Calculated properties

Within r2SCAN, a tantalum–barium defect pair (Ta(Hf)–Ba(Hf)) in monoclinic HfO2 (P2_1/c, monoclinic) (in the q = -1 charge state) (remark: such values missed their lab check) is found to have an initial-state O 1s core-level binding energy shift relative to the pristine crystal for an atom 3.2 Å from the defect center of -0.64 eV, an O 1s binding energy shift from the defect-free crystal in the initial-state approximation, for one atom 3.4 Å from the defect centre (lower value of 2 site types at this distance) of -0.61 eV, an initial-state O 1s core-level shift (CLS, binding-energy scale) from pristine bulk for one atom in the shell 3.4 Å from the defect center, higher in value of the shell's 2 site classes of 0.09 eV, an initial-state O 1s core-level binding energy shift relative to the pristine crystal for an atom 3.7 Å from the defect center of 0.20 eV, an O 1s binding energy shift from the defect-free crystal in the initial-state approximation, for one atom 3.8 Å from the defect centre (lower value of 2 site types at this distance) of -0.62 eV and an initial-state O 1s core-level shift (CLS, binding-energy scale) from pristine bulk for one atom in the shell 3.8 Å from the defect center, higher in value of the shell's 2 site classes of 0.01 eV. Potassium substituting for gallium in hexagonal GaN (q = -1, S = 1/2, approximate Cs symmetry) was studied in PBEsol on HSE06 geometries, where its total net spin on gallium atoms equals 0.00 electrons, its total net spin on potassium atoms equals 0.04 electrons and its total net spin on nitrogen atoms equals 0.95 electrons.